Calculated properties

| crystal | symmetry | case | method | result |
|---|---|---|---|---|
| hexagonal TaNb3N4 | #187 | neutral missing nitrogen atom (next to 4 Nb and 2 Ta), 24 atoms per supercell | DFT-PBEsol | density of electronic states g(E) within roughly 0.4 eV on either side of the Fermi level 0.261 states/eV per atom |
| monoclinic FeAl2B6 | #12 | neutral missing boron atom (site 2 of 3), 27 atoms per supercell | DFT-PBEsol | density of electronic states g(E) within roughly 0.4 eV on either side of the Fermi level 0.302 states/eV per atom; electron spin polarization in an energy window around E_F -17.31 %; net μ_spin per cell 5.33 μ_B; maximum atom-resolved spin moment 1.962 μ_B |